Simulation summary

1. intermetallic CaHfIr (P4/nmm, #129), (100) slab, 9.0 Å film: r²SCAN surface energy per unit area 1.3 J/m2